Calculated properties

MoNbTi [P3m1, #156], (11-20) face, t_film = 8.9 Å | HSE03+SOC | work function: 4.5 eV
Cu2IrMg4, (0001)-cut slab, around 14 Å in thickness, indices relative to the ordered structure's axes, outermost Mg exchanged for Cd | r²SCAN | work function: 4.0 eV
SrPtAl6 [P4/mmm], neutral Sr interstitial, 32-atom cell | revTPSS | density of states within about 0.4 eV of the Fermi level: 0.285 states/eV per atom
Fe2Ba2OS2F2 [I4/mmm, #139], neutral S monovacancy (VS), 36-atom supercell, elemental reference states | r2SCAN+rVV10 (remark: doubtful: it includes the strain energy of another functional's geometry) | defect formation energy: 3.5 eV
ScSe5 [Cmcm, #63], isolated sheet, thickness of 2 layers | HSE06+D3(BJ) | theoretical band gap: 0.0 eV
MnIn2GeO6 [R3] | r²SCAN | lattice constant a: 5.311 Å | lattice constant c: 14.09 Å
RhLaGeO [P4/nmm, #129], (100) face, t_film = 10.3 Å | GGA-PBEsol | work function: 3.6 eV
Zn2CuP2O8 [P-1, #2] | r²SCAN | hole mass (harmonic mean over directions): 2.207 m_e | largest spin moment on one atom: 0.703 μB
Co4Fe3Mn5Si4 [P-43m, #215] | PET-OMat-S (machine-learned potential) | volume: 11 Å³ per atom
W3Mo5 [Im-3m] | r²SCAN | density of states within about 0.4 eV of the Fermi level: 0.531 states/eV per atom
Ge11Si [C2, #5], Sn substituting for Si (SnSi), site fraction 1/4 | SevenNet-l3i5 (machine-learned potential) | substitution energy: 0.1 eV
Sn2Pd6Si, (10-10)-cut slab, thickness ≈ 12 Å, indices referred to the ordered cell | HSE | density of states within about 0.2 eV of the Fermi level: 0.239 states/eV per atom
Mn2SCl2 [C2/m, #12], neutral Cl-on-S antisite defect (ClS), 30-atom simulation cell | r²SCAN (remark: doubtful) | net spin moment of the cell: 0.000 μB | largest spin moment on one atom: 4.426 μB
Al4RuFeTi2 [P-4m2, #115] | MACE-MPA-0+D3(BJ) (machine-learned potential) | volume: 14 Å³ per atom
Ag4Hf [I4/mmm, #139] | HSE | volume: 18 Å³ per atom
WSrO4 [C2/c, #15], Ag substituting for W (AgW), site fraction 1/4 | r2SCAN+D3(BJ) | net spin moment of the cell: 3 μB | largest spin moment on one atom: 0.859 μB